Compound & System & Method & Strongest infrared line between 770 and 1250 cm⁻¹ in HSE06 [cm⁻¹] & Strength of the strongest infrared line between 770 and 1250 cm⁻¹ in HSE06 [km/mol per formula unit] & Strength per volume of all the infrared lines between 770 and 1250 cm⁻¹ in HSE06 [km/mol per Å³] & Share of the strongest infrared line between 770 and 1250 cm⁻¹ in the strength of all, in HSE06 [%] & Highest vibration at Γ, without the longitudinal shift, in HSE06 [cm⁻¹] \\
\hline
foordite SnNb$_2$O$_6$ & window: 770 1250 & HSE06 hybrid DFT & 884 & 312 & 2.67 & 2 & 919 \\